DFT results

According to DFT (PBEsol), In2GaAlN4 (I-4) (+1.5% biaxial strain in the (001) plane) has a (001) out-of-plane strain of -1.944 %.